Calculated properties

CePdAs2 (space group P4/nmm)
functional: GGA-PBEsol
B0: 107 GPa